formula; symmetry; method; result; observed
Cd₆S₅Se; R3m; r2SCAN; "density 4.874 g/cm³; mean distance to the nearest neighbour 2.554 Å; lattice constant a 4.187 Å; lattice constant c 61.50 Å; mean distance from the Cd site to its 4 nearest neighbours 2.564 Å"; -
W₅Mo₂; R-3m; r2SCAN; "density 16.64 g/cm³; mean distance to the nearest neighbour 2.740 Å; lattice constant a 4.473 Å; lattice constant c 19.20 Å; mean distance from the Mo site to its 8 nearest neighbours 2.740 Å"; -
Zr₂Ta₃Sc; P-62m; r2SCAN; "density 10.42 g/cm³; mean distance to the nearest neighbour 3.031 Å; lattice constant a 5.277 Å; lattice constant c 5.092 Å; mean distance from the Ta site to its 12 nearest neighbours 3.071 Å"; -
SnAu; I4/mmm; r2SCAN; "density 11.37 g/cm³; mean distance to the nearest neighbour 2.842 Å; lattice constant a 4.027 Å; lattice constant c 5.685 Å; mean distance from the Sn site to its 10 nearest neighbours 3.317 Å"; SnAu (NiAs type, P63/mmc): density 11.6 g/cm³
scheelite lutetium niobate; -; HSE06; "density 7.661 g/cm³; mean distance to the nearest neighbour 1.936 Å; lattice constant a 5.145 Å; lattice constant c 10.87 Å; mean distance from Lu to its 8 nearest neighbours 2.327 Å"; -
strontium hexafluoroplumbate; P312; r2SCAN; "density 4.689 g/cm³; mean distance to the nearest neighbour 2.117 Å; lattice constant c 5.490 Å; mean distance from the Pb site to its 6 nearest neighbours 2.073 Å"; -
ordered MoAs₁.₇₅P₀.₂₅; P3m1; r2SCAN; "density 6.956 g/cm³; mean distance to the nearest neighbour 2.409 Å; lattice constant a 6.917 Å; lattice constant c 5.412 Å; mean distance from As to its 4 nearest neighbours 2.486 Å; mean distance from P to its 4 nearest neighbours 2.403 Å"; -
GaNaS₂; I-42d; r2SCAN; "density 2.861 g/cm³; mean distance to the nearest neighbour 2.404 Å; lattice constant a 6.324 Å; lattice constant c 9.103 Å; mean distance from the Na site to its 4 nearest neighbours 2.776 Å"; -